First-principles data

Calculations on a two-dimensional structure of TiMoS₄ in Cm (2-layer) with r²SCAN+D3(BJ) (remark: doubtful) yield an electron affinity of 6.2 eV.

With DFT (PBEsol), we obtain for the (0 0 1) Nb₃Ga₂C surface in P4₁32 (8.8 Å thick) a computed band gap of 0.0 eV.

Calculations on BaZnSe₂ in P4₂/m with HSE06 hybrid DFT yield an enthalpy of formation of -1.5 eV/atom.

With PET-OMat-S (machine-learned potential), we obtain for TiRhCu in Cmcm an elastic Debye temperature θD of 320.7 K.

With SevenNet-0+D3(BJ) (machine-learned potential), we obtain for Hf_Pt× in Hf₂PtS₆ in P-3m1 (relative to the pure elements, supercell of 36 atoms) an E_form of -2.9 eV.

Calculations on InGa4BP6 in Cm with HSE06 hybrid DFT yield a V/N of 20 Å³/atom.

Calculations on Sb_Au× (next to 5 Sb and 1 Sn) in Au₃SnSb₂ in I4/mmm (calculated in a cell of 30 atoms) with r2SCAN meta-GGA yield an average outward breathing displacement of the defect's nearest neighbours of 0.134 angstrom and a maximum atomic displacement in the host lattice of 0.187 angstrom.

Calculations on V_Pb× (next to 2 Se and 4 Te) in Pb₃Sn₃SeTe₅ in P2/m (relative to the pure elements, supercell of 24 atoms) with LDA+SOC (remark: doubtful: it includes the strain energy of another functional's geometry) yield an E_form of 1.4 eV.

With DFT (PBEsol), we obtain for Ga_Ge (site 1 of 3) in ordered Ge₁.₅Si₁.₅C₂ in Imm2 (1 in every 15 substituted) (remark: doubtful: it relaxed to a cell whose proportions differ from the given one's by over 8%) an electronic DOS in a window of about ±0.4 eV centered on the Fermi energy of 0.127 states/eV per atom.

With DD-r²SCANH, we obtain for Ga_Al× (next to 3 As and 1 P) in Ga₅Al₃P₃As₅ in P3m1 (calculated in a cell of 48 atoms) a computed widest DOS gap near the Fermi level EF of 1.880 eV and a computed occupied-unoccupied gap of 1.880 eV.

With WC, we obtain for the (11-20) GaAlNP surface in P3m1 (7.0 Å thick) an electron affinity of 4.1 eV.

With r²SCAN+rVV10, we obtain for Zn_Cd× (next to 4 S) in Cd₂Zn₅S₆Se in R3m (calculated in a cell of 42 atoms) a computed widest DOS gap near the Fermi level EF of 1.211 eV and a computed occupied-unoccupied gap of 1.211 eV.